PBEsol gives fluorine diffusion along the Σ11 (113)[1-10] symmetric tilt grain boundary in face-centered cubic iridium (remark: the same calculation in r2SCAN missed its lab check) a substitutional F energy relative to the most stable F site there of 0.00 eV, an energy of substitutional F paired with an Ir-site vacancy, relative to the lowest-energy F state there of 0.76 eV and an energy of the F interstitial relative to the lowest-energy F configuration there of 2.27 eV.